compound	space group	method	bulk elastic modulus [GPa]
HoWB4	No. 55	DFT (r2SCAN)	233
dinickel germanide (Ni2Ge)	No. 189	DFT (r2SCAN)	181
Zr3Pd3Zn2Al	No. 38	DFT (r2SCAN)	142
La3IrGa3Sn2	P-62m	DFT (r2SCAN)	62
gallium vanadate (GaVO4)	No. 63	DFT (r2SCAN)	112
Sr12Fe8O27	P-1	r2SCAN+U	133
BaPt3Au2	No. 191	DFT (r2SCAN)	138
ScCu4Ag	No. 216	DFT (r2SCAN)	132